At the DFT (LDA) level, Co$_{5}$Ga (Cmmm) shows a net moment of 1.05 μB per atom.
At the rev-vdW-DF2 level, HfV2S3Se3 (P3m1) (on the lattice of HfSn2S3Se3) shows a net moment of 0.25 μB per atom.